{"compound": "cubic MgZrNi4(110)", "space_group": "F-43m, No. 216", "system": "no spin", "method": "r²SCAN", "work function [eV]": 4.1}
{"compound": "trigonal Ge15Se2", "space_group": "P-3m1, No. 164", "method": "r2SCAN+rVV10", "shear modulus [GPa]": 45, "Young's modulus [GPa]": 112}